Calculated properties

La0.5Bi0.5ScO3/Ba0.5Sr0.5Hf0.25Sn0.75O3 on Ba0.5Sr0.5Hf0.25Sn0.75O3(001)
functional: a dielectric-dependent hybrid + spin-orbit coupling
remark: this method failed a lab check: barrier for electrons
CBO (Ba0.5Sr0.5Hf0.25Sn0.75O3 − La0.5Bi0.5ScO3): -0.357 eV

ZnSe0.6875Te0.3125/In0.625Al0.3125Ga0.0625P heterostructure, strained to In0.625Ga0.375P (110)
functional: HSE06 + spin-orbit coupling
remark: this method failed a lab check: barrier for electrons
CBO (In0.625Al0.3125Ga0.0625P − ZnSe0.6875Te0.3125): 0.134 eV

Al0.1875Ga0.8125As0.5Sb0.5/AlAs0.5Sb0.5 heterostructure, strained to InP (001)
functional: HSE06 + spin-orbit coupling
CBO (AlAs0.5Sb0.5 − Al0.1875Ga0.8125As0.5Sb0.5): 0.204 eV
VBO (Al0.1875Ga0.8125As0.5Sb0.5 − AlAs0.5Sb0.5): 0.369 eV
calculated energy gap of Al0.1875Ga0.8125As0.5Sb0.5: 0.993 eV
calculated energy gap of AlAs0.5Sb0.5: 1.57 eV

AlSb/AlAs0.3125Sb0.6875 heterostructure, strained to AlSb (001)
functional: HSE06 + spin-orbit coupling
CBO (AlAs0.3125Sb0.6875 − AlSb): -0.291 eV
VBO (AlSb − AlAs0.3125Sb0.6875): 0.0309 eV
calculated energy gap of AlSb: 1.54 eV
calculated energy gap of AlAs0.3125Sb0.6875: 1.28 eV

In0.1875Ga0.8125As/In0.1875Al0.25Ga0.5625As heterostructure, strained to GaAs (001)
functional: HSE06 + spin-orbit coupling
CBO (In0.1875Al0.25Ga0.5625As − In0.1875Ga0.8125As): 0.257 eV
VBO (In0.1875Ga0.8125As − In0.1875Al0.25Ga0.5625As): 0.137 eV
calculated energy gap of In0.1875Ga0.8125As: 1.03 eV
calculated energy gap of In0.1875Al0.25Ga0.5625As: 1.43 eV

GaAs/Al0.125Ga0.875As0.8125P0.1875 heterostructure, strained to GaAs (001)
functional: HSE06 + spin-orbit coupling
CBO (Al0.125Ga0.875As0.8125P0.1875 − GaAs): 0.161 eV
VBO (GaAs − Al0.125Ga0.875As0.8125P0.1875): 0.131 eV
calculated energy gap of GaAs: 1.30 eV
calculated energy gap of Al0.125Ga0.875As0.8125P0.1875: 1.60 eV

PbHfO3/BaSn0.5Ge0.5O3 heterostructure, strained to PbHf0.25Sn0.75O3 (001)
functional: a dielectric-dependent hybrid + spin-orbit coupling
remark: this method failed a lab check: barrier for electrons
CBO (BaSn0.5Ge0.5O3 − PbHfO3): -2.69 eV

GaN/Al0.6875Ga0.3125N on GaN(10−10)
functional: HSE06 + spin-orbit coupling
CBO (Al0.6875Ga0.3125N − GaN): 0.693 eV
calculated energy gap of GaN: 3.22 eV
calculated energy gap of Al0.6875Ga0.3125N: 4.28 eV

InP/In0.5625Al0.4375As0.5P0.5 heterostructure, strained to InP (110)
functional: HSE06 + spin-orbit coupling
CBO (In0.5625Al0.4375As0.5P0.5 − InP): 0.283 eV
VBO (InP − In0.5625Al0.4375As0.5P0.5): -0.0742 eV
calculated energy gap of InP: 1.38 eV
calculated energy gap of In0.5625Al0.4375As0.5P0.5: 1.59 eV

Si/Si0.71875Ge0.28125 heterostructure, strained to Si0.71875Ge0.28125 (110)
functional: HSE06 + spin-orbit coupling
CBO (Si0.71875Ge0.28125 − Si): 0.156 eV
VBO (Si − Si0.71875Ge0.28125): -0.168 eV
calculated energy gap of Si: 1.04 eV
calculated energy gap of Si0.71875Ge0.28125: 1.03 eV

AlAs0.25Sb0.75/GaSb on GaSb(001)
functional: HSE06 + spin-orbit coupling
CBO (GaSb − AlAs0.25Sb0.75): -0.249 eV
VBO (AlAs0.25Sb0.75 − GaSb): -0.542 eV
calculated energy gap of AlAs0.25Sb0.75: 1.38 eV
calculated energy gap of GaSb: 0.589 eV

ZnS0.0625Se0.9375/Zn0.75Mg0.25S0.1875Se0.8125 heterostructure, strained to ZnSe (001)
functional: HSE06 + spin-orbit coupling
CBO (Zn0.75Mg0.25S0.1875Se0.8125 − ZnS0.0625Se0.9375): 0.0551 eV
VBO (ZnS0.0625Se0.9375 − Zn0.75Mg0.25S0.1875Se0.8125): 0.274 eV
calculated energy gap of ZnS0.0625Se0.9375: 2.34 eV
calculated energy gap of Zn0.75Mg0.25S0.1875Se0.8125: 2.67 eV

GaAs/Al0.4375Ga0.5625As0.75P0.25 heterostructure, strained to GaAs (001)
functional: HSE06 + spin-orbit coupling
CBO (Al0.4375Ga0.5625As0.75P0.25 − GaAs): 0.253 eV
VBO (GaAs − Al0.4375Ga0.5625As0.75P0.25): 0.337 eV
calculated energy gap of GaAs: 1.30 eV
calculated energy gap of Al0.4375Ga0.5625As0.75P0.25: 1.89 eV

Al0.625Ga0.375As0.5Sb0.5/In0.5Ga0.5As heterostructure, strained to InP (001)
functional: HSE06 + spin-orbit coupling
CBO (In0.5Ga0.5As − Al0.625Ga0.375As0.5Sb0.5): -1.00 eV
VBO (Al0.625Ga0.375As0.5Sb0.5 − In0.5Ga0.5As): 0.0940 eV
calculated energy gap of Al0.625Ga0.375As0.5Sb0.5: 1.56 eV
calculated energy gap of In0.5Ga0.5As: 0.652 eV

In0.3125Ga0.6875As0.25Sb0.75/Al0.0625Ga0.9375Sb heterostructure, strained to GaSb (001)
functional: HSE06 + spin-orbit coupling
CBO (Al0.0625Ga0.9375Sb − In0.3125Ga0.6875As0.25Sb0.75): 0.373 eV
VBO (In0.3125Ga0.6875As0.25Sb0.75 − Al0.0625Ga0.9375Sb): -0.0464 eV
calculated energy gap of In0.3125Ga0.6875As0.25Sb0.75: 0.313 eV
calculated energy gap of Al0.0625Ga0.9375Sb: 0.640 eV

Ge/Si0.875Sn0.125 heterostructure, strained to Si (001)
functional: HSE06 + spin-orbit coupling
CBO (Si0.875Sn0.125 − Ge): -0.422 eV
VBO (Ge − Si0.875Sn0.125): 0.567 eV
calculated energy gap of Ge: 0.455 eV
calculated energy gap of Si0.875Sn0.125: 0.600 eV